* the reaction N2* → 2 N* on Al-terminated D023-ZrAl3(110): rev-vdW-DF2 (remark: not checked against measurements) reaction energy E_rxn, non-interacting separate adsorbates -2.05 eV
* the reaction MoCl5* + Si* → MoCl4* + SiCl* on Mo/Si-terminated tetragonal MoSi2(110): r2SCAN+rVV10//rev-vdW-DF2 (remark: this method puts whole depositions too far uphill) reaction energy E_rxn, non-interacting separate adsorbates -0.22 eV
* dissociative step O2* → 2 O* on the Ir(211) slab precovered to 1.6 hfac nm⁻², 1.82 nm² cell, hfac: hexafluoroacetylacetonate: optB88-vdW//rev-vdW-DF2 (remark: not checked against measurements) reaction energy E_rxn, non-interacting separate adsorbates -1.99 eV
* elementary step NiCl2* → NiCl* + Cl* on NiAl(110) (Al/Ni termination, CH3CH(CH2)CH3 precoverage 3.2 nm⁻²), supercell area of 0.94 nm²: r2SCAN+rVV10//rev-vdW-DF2 (remark: this method puts whole depositions too far uphill; it may split as it lands) reaction energy E_rxn, non-interacting separate adsorbates -0.27 eV